hafnium zirconium chloride (HfZrCl8) (P2, monoclinic)
functional: PBE0
remark: doubtful: it includes the strain energy of another functional's geometry
energy relative to the composition-weighted average of HfCl4 and ZrCl4 in their P2/c forms: -0.129 meV per atom